r²SCAN+U gives Pd3CoCs2F12 [P-1, no. 2] a Bader partial charge averaged over Cs sites of 0.95 e, a Bader partial charge averaged over Co sites of 1.61 e, a Bader partial charge averaged over Pd sites of 1.51 e and a Bader partial charge averaged over F sites of -0.67 e.
r2SCAN predicts that CuTi4Ge3 [I4/mcm, no. 140] has a Bader partial charge averaged over Ti sites of 1.13 e, a Bader partial charge averaged over Cu sites of -0.17 e and a Bader partial charge averaged over Ge sites of -1.45 e.
r²SCAN+rVV10 predicts that AgNd3SiSe7 [P6_3, no. 173] has a Bader partial charge averaged over Ag sites of 0.13 e, a Bader partial charge averaged over Nd sites of 1.89 e, a Bader partial charge averaged over Si sites of 2.24 e and a Bader partial charge averaged over Se sites of -1.15 e.
r²SCAN+rVV10 predicts that HfSrTe3 [C2/m, no. 12] has a Bader partial charge averaged over Sr sites of 1.47 e, a Bader partial charge averaged over Hf sites of 1.89 e and a Bader partial charge averaged over Te sites of -1.12 e.
r2SCAN gives Zn2MoTi [P4/mmm, no. 123] a Bader partial charge averaged over Ti sites of 1.24 e, a Bader partial charge averaged over Mo sites of -0.32 e and a Bader partial charge averaged over Zn sites of -0.46 e.
r²SCAN+rVV10 predicts that Pa2I8Cl [C2/m, no. 12] has a Bader partial charge averaged over Pa sites of 2.15 e, a Bader partial charge averaged over I sites of -0.46 e and a Bader partial charge averaged over Cl sites of -0.66 e.
r2SCAN predicts that AgCa2Si [Fm-3m, no. 225] has a Bader partial charge averaged over Ca sites of 1.35 e, a Bader partial charge averaged over Ag sites of -0.92 e and a Bader partial charge averaged over Si sites of -1.77 e.
r2SCAN gives CuMg15 [P-6m2, no. 187] a Bader partial charge averaged over Cu sites of -2.65 e.
r2SCAN gives PdIrLa2Si4 [Amm2, no. 38] a Bader partial charge averaged over La sites of 1.54 e, a Bader partial charge averaged over Ir sites of -2.02 e, a Bader partial charge averaged over Pd sites of -1.18 e and a Bader partial charge averaged over Si sites of 0.03 e.
r²SCAN+rVV10 gives C4H10K2O12P4Zn2 [P-1, no. 2] a Bader partial charge averaged over K sites of 0.89 e, a Bader partial charge averaged over Zn sites of 1.40 e, a Bader partial charge averaged over H sites of 0.18 e, a Bader partial charge averaged over C sites of -0.69 e, a Bader partial charge averaged over P sites of 3.66 e and a Bader partial charge averaged over O sites of -1.52 e.
r2SCAN predicts that Zr4Al2CN [P-3m1] has a Bader partial charge averaged over Zr sites of 1.51 e, a Bader partial charge averaged over Al sites of -0.96 e, a Bader partial charge averaged over C sites of -2.17 e and a Bader partial charge averaged over N sites of -1.96 e.
r²SCAN+rVV10 predicts that ThSrS3 [Pnma, no. 62] has a Bader partial charge averaged over Sr sites of 1.54 e, a Bader partial charge averaged over Th sites of 2.36 e and a Bader partial charge averaged over S sites of -1.30 e.